| compound | symmetry | theory | energy of mixing ΔE_mix (reference states: Zr₃WN₆ and Zr₃MoN₆, both in space group Cmc21) [meV/atom] |
|---|---|---|---|
| Zr₆MoWN₁₂ (zirconium molybdenum tungsten nitride) | Cm, No. 8 | GGA-PBEsol | 0.065 |